Calculated properties

PBEsol gives a (0 1 0)-oriented surface of monoclinic Hg3Zn2Se2Te3 (Cm, monoclinic) (8.7 Å film) an IP of 5.11 eV. HISS+SOC predicts that a (0 1 0)-oriented surface of monoclinic SrAgBiSe3 (P2_1/m, monoclinic) (4.2 Å film) has an IP of 5.88 eV. r2SCAN predicts that a (1 0 0)-oriented surface of tetragonal Cs2PtH4 (P4_2/mnm, tetragonal) (15.2 Å film) has an IP of 4.36 eV. HISS gives a (0 0 1)-oriented surface of orthorhombic lanthanum yttrium oxide (Pnma, orthorhombic) (11.7 Å film) an IP of 6.17 eV. r²SCAN+D4 gives Si substituting for C in a sheet of LiCN4H2O (1 in 4) (remark: doubtful) an IP of 5.40 eV. PBEsol gives a nanosheet of AlPSiS (remark: doubtful) an IP of 6.29 eV. r²SCAN+D3(BJ)-ATM predicts that a (0 1 0)-oriented surface of monoclinic Ga2Al3N5 (C2/m, monoclinic) (8.2 Å film) has an IP of 4.94 eV. HSE06 predicts that a (0 1 0)-oriented surface of monoclinic MgCd2Te3 (Cc, monoclinic) (6.9 Å film) has an IP of 5.85 eV. HSE06+D3 predicts that a nanosheet of rhombohedral Al2B4N5P (R3, rhombohedral) (1 layer) (remark: doubtful) has an IP of 6.08 eV. mTASK predicts that the (11-20) surface of LiAuH2 (R-3m) (4.7 Å film) has an IP of 5.06 eV. MS-B86bl predicts that the (010) surface of GaAl2N3 (Cc) (14.1 Å film) has an IP of 5.61 eV. r²SCAN+D3(BJ)-ATM gives a (0 1 0)-oriented surface of orthorhombic lithium orthoniobate (Pmn2_1, orthorhombic) (11.2 Å film) an IP of 6.61 eV. PBEsol predicts that a (0 1 0)-oriented surface of monoclinic Ga2SSe2 (Cm, monoclinic) (5.6 Å film) has an IP of 5.76 eV. LDA predicts that a nanosheet of orthorhombic MoSSe (Pmmn, orthorhombic) (4 layers) has an IP of 5.47 eV. WC predicts that a (0 0 1)-oriented surface of orthorhombic BiAlO3 (Pcca, orthorhombic) (14.7 Å film) has an IP of 5.43 eV. PBEsol gives a (001) thin film of KNaZnSe2 (about 8 Å thick (on the ordered crystal's own axes), with S for the outermost Se) an IP of 4.60 eV.